Simulation summary

Crystal & Symmetry & System & Functional & Remark & Result \\
\hline
Pt2Al3 & P-3m1, no. 164 & isolated 0.52 nm thick (0001) slab, 5 atomic layers, both faces Al-terminated and cut 0.97 Å above the next Pt layer, 300 K, current along [1-100] & RPBE on rescaled r²SCAN geometries & not checked against measurements & ballistic conductance per width (Fermi level shifted by -0.2 eV) 4.22 G₀/nm; ballistic conductance per width (Fermi level shifted by -0.1 eV) 5.06 G₀/nm; ballistic conductance per width (Fermi level shifted by +0.1 eV) 3.39 G₀/nm; ballistic conductance per width (Fermi level shifted by +0.2 eV) 2.66 G₀/nm \\
3C-SiC & F-43m & Mo on Si's site, net spin 1 μB at charge +1 and 2 μB at charge 0 & DFT-HSE06 & - & transition level above valence band (+1/0) 1.27 eV; transition level below conduction band (+1/0) 0.96 eV \\
anatase TiO2 (I41/amd) with Sb on 3.12% of the Ti sites (9.1×10²⁰ cm⁻³) & - & periodic array of neutral dopants, at the undoped r2SCAN lattice, no spin-orbit coupling & TASK on r²SCAN geometries & the same calculation in HSE06 missed its lab check & optical effective mass (undoped host with as many electrons in rigid bands) 0.911 m_e; unscreened plasma energy (undoped host with as many electrons in rigid bands) 1.18 eV \\
amorphous In-Ga-Zn-O (In:Ga:Zn = 1:4:1) & - & O atom (bonded to 1 In, 2 Ga and 1 Zn; 2.53 Å from the defect) at an O vacancy holding one H (charge -1; as H on metal; the missing O was bonded to 1 In and 2 Ga; nearest metals In at 1.7 Å, Ga at 1.9 Å, Ga at 1.9 Å, Ga at 3.2 Å and Ga at 3.6 Å) & DFT-r2SCAN & not checked against measurements; a learned potential made the glass; metals trap two of the electrons, and in HSE06 such forms are almost never as stable as charge +1; without the cell's charged background, about 0.2 eV higher per unit of positive charge; with the core hole its sign may differ & initial-state O 1s binding-energy shift (relative to its element's mean in the defect-free film) 0.02 eV; initial-state O 1s binding-energy shift (relative to the same atom without the defect) -0.32 eV \\
baddeleyite (ZrO2) & - & complex formed by Nb at the Zr position and La at the Zr position (Nb_Zr–La_Zr), charge -1, spin 1/2, about C1 symmetry, nucleus: O with 1 Zr at 2.02 Å, 1 Nb at 2.03 Å and 1 La at 2.41 Å, 2.03 Å from the atom with the most spin & DFT-HSE06 & - & principal ¹⁷O hyperfine value (smallest in size) -4.59 MHz; principal ¹⁷O hyperfine value (middle in size) 7.32 MHz; principal ¹⁷O hyperfine value (largest in size) 8.51 MHz; core-polarization part of the isotropic ¹⁷O hyperfine coupling 1.37 MHz \\
lone Cl atom on monolayer h-BN (free-standing) with an SW (5-7-7-5) defect & - & the relaxed defect's two sides differ, and one is called the upper, where it lands from below & RPBE-D3(0) on r²SCAN+rVV10 geometries & bonds of the sheet break open; new bonds form within the sheet; the atom heals the defect & net spin moment 1 μB \\
amorphous In-Ga-Zn-O (In:Ga:Zn = 4:1:1) & - & In atom (bonded to 5 O; 2.66 Å from the defect) at an O vacancy (charge +2; the missing O was bonded to 4 In; nearest metals In at 2.0 Å, In at 2.6 Å, In at 2.6 Å, In at 2.7 Å and In at 3.6 Å) & HSE06 on r²SCAN geometries & such values missed their lab check, which had only other elements; a learned potential made the glass; includes a lasting rearrangement of the glass & quadrupole coupling C_Q of ¹¹⁵In 121 MHz \\
amorphous In-Ga-Zn-O (In:Ga:Zn = 3:2:1) & - & Ga atom (bonded to 4 O at 1.83 to 1.92 Å), defect-free, quenched sample 5 & HSE06 on r²SCAN geometries & such values missed their lab check; a learned potential made the glass & quadrupole coupling C_Q of ⁷¹Ga 17.1 MHz \\
wurtzite BeO & - & Ca at the Be position (Ca_Be), with the pure elements as reservoirs & rev-vdW-DF2 with HSE06 band edges & not converged with the cell's size; not checked against measurements & formation energy with Fermi level in mid gap 3.37 eV; most stable charge with Fermi level in mid gap 0.00 e \\
F_O defect in a-In-Ga-Zn-O with a cation ratio of In:Ga:Zn = 4:2:3 & - & at an O site originally bonded to Zn at 2.08 Å, In at 2.11 Å, In at 2.18 Å, In at 2.21 Å & HISS & a learned potential made the glass; not checked against measurements; one site in one model & Fermi level, counted upwards from the conduction band minimum, at which the ion takes two electrons and parts into a neutral O vacancy and a distant ion (charge +1) 0.41 eV \\
CH2CH2OH adsorbed on the (0001) face of ruthenium after preadsorption of 1.9 C5H4CH3 groups per nm² & - & 1.59 nm² cell & optB88-vdW//rev-vdW-DF2 & the same calculation in rev-vdW-DF2 missed its lab check on clean surfaces & formation energy (against CH4(g), H2O(g) and H2(g)) 1.38 eV \\
the product complex of the gas-phase ligand exchange Co(acac)2 + SiH2Cl2 → Co(acac)Cl + SiH2ClOC(CH3)(CHC(CH3)(O)) & - & quartet; acac: acetylacetonate & PBE0-D3(BJ)//ωB97X-D3(BJ) & not checked against measurements & enthalpy at 298 K relative to the separated reactants -46.4 kJ/mol \\
amorphous In-Ga-Zn-O (In:Ga:Zn = 1:3:6) & - & O atom (neighbours Ga at 1.85 Å (which has 4 O), Zn at 2.01 Å (3 O), Zn at 2.07 Å (5 O), Ga at 2.13 Å (5 O); 2.76 Å from the defect) at an O vacancy (charge 0; the missing O was bonded to 1 Ga and 3 Zn; nearest metals Zn at 1.7 Å, Zn at 1.7 Å, Zn at 1.9 Å, Ga at 2.1 Å and Ga at 3.3 Å) & LAK on r²SCAN geometries & such values missed their lab check; a learned potential made the glass & quadrupole coupling C_Q of ¹⁷O -2.66 MHz; field-gradient asymmetry η 0.36 \\
anatase cell of 24 TiO2 units in which yttrium replaces 2 of the titanium atoms and 1 oxygen atom is missing & - & lowest arrangement found, stress-free, space group Pm, the ideal anatase cell's axes a ≤ b & r²SCAN+rVV10 & not checked against measurements & lattice constant a 3.792 Å; lattice constant b 3.796 Å; lattice constant c 9.803 Å; volume per formula unit 35.28 Å³; largest deviation of a cell angle from 90° 0.1 degrees \\
F on O's site in amorphous Ga-Zn oxide (Ga:Zn = 2:1) & - & at an O site originally bonded to Ga at 1.84 Å, Ga at 1.88 Å, Zn at 1.96 Å & HSE06 (relaxed in HSE06) & a learned potential made the glass; not checked against measurements; one site in one model; one of its charges may have a lower form; includes a lasting rearrangement of the glass & transition level below conduction band (+1/-1) -0.43 eV \\
c-In2O3 & - & Cd at the In position (Cd_In), C2-symmetric In site, charge -1, no free-carrier scattering & r²SCAN + T-matrix and Boltzmann transport & this method missed its lab check on dopants that give free carriers; the defect's scattering is probably a little low & threshold defect concentration (lowering the lattice thermal conductivity at 300 K by 10%) 3.2e+20 cm⁻³ \\